DFT (r2SCAN) run on hexagonal Ti4SiC2Sb (P-6m2) finished: lattice constant a = 3.142 Å, lattice constant c = 12.99 Å, density = 5.462 g/cm³, mean distance to the nearest neighbour = 2.299 Å, shortest distance between two atoms = 2.129 Å